First-principles data

r²SCAN predicts that BeZn3S2Se2 in Pm has a mean electron mass of 0.22 electron masses. r²SCAN predicts that Ag2HgSiS3Se in Cm has a mean electron mass of 0.17 electron masses. LDA predicts that RbHI2 in I4/mcm has a mean electron mass of 0.29 electron masses. optB88-vdW gives Pb2Cd2S3Te in Pm a mean electron mass of 0.25 electron masses. mBJ predicts that BaMgO2 in P4/nmm has a mean electron mass of 0.60 electron masses. r²SCAN predicts that Co4SbAs3S4 in P1 has a mean electron mass of 2.68 electron masses. r²SCAN gives BeHgGe2P4 in I-4 (remark: doubtful) a mean electron mass of 0.28 electron masses. r²SCAN gives HfSeH2 in R3m (remark: doubtful) a mean electron mass of 0.32 electron masses.